NiCp2 adsorbed on Ir(111), with a quarter layer of O in fcc hollows (2×2), coverage 0.98 per nm², intact; r2SCAN+rVV10 (remark: partly dissociated, with a bond stretched by over 18%); adsorbate net charge from Bader analysis 0.31 e; adsorbate spin magnetic moment from Hirshfeld partitioning (absolute value) 0.88 μ_B
Ru(Me-amd)2(CO)2 adsorbed on Ru(0001) precovered with 1.3 Me-amd per nm², 1.59 nm² cell, Me-amd: N,N'-dimethylacetamidinate; rev-vdW-DF2 (remark: the search may have missed a lower arrangement of the layer); q_ads (Bader) -1.12 e; work function change upon adsorption, ΔΦ -0.11 eV; top harmonic vibrational frequency of the adsorbed species 3084 cm^-1
CH3 adsorbed on Al/Sc-terminated Al3Sc(111) precovered with 2.5 (MeCp) per nm², 2.03 nm² cell; rev-vdW-DF2 (remark: the surface itself rearranges; may include a further rebuilding of the surface); q_ads (Bader) -0.76 e; work function change upon adsorption, ΔΦ -0.01 eV; top harmonic vibrational frequency of the adsorbed species 2980 cm^-1
HI(ads) on Si-terminated t-WSi2(112) (I precoverage = 6.4 nm⁻²), 1.24 nm² cell; rev-vdW-DF2 (remark: the surface itself rearranges); q_ads (Bader) -0.03 e; work function change upon adsorption, ΔΦ 0.14 eV; top harmonic vibrational frequency of the adsorbed species 2035 cm^-1
TaCl5 adsorbed on aminated monoclinic HfO2(001), with 3.8 bridging NH2 and 3.8 bridging OH per nm², coverage 0.95 per nm², intact; r2SCAN+rVV10 (remark: partly dissociated, with a bond stretched by over 18%; the surface is metastable, as it has a lower form); adsorbate net charge from Bader analysis -0.28 e; adsorption-induced vacuum level shift 1.57 eV
RuO4 on fluorinated bixbyite In2O3(111) (3.4 bridging F/nm²), coverage 0.56 per nm², intact; r2SCAN+rVV10; adsorbate net charge from Bader analysis -0.11 e; adsorption-induced vacuum level shift -0.03 eV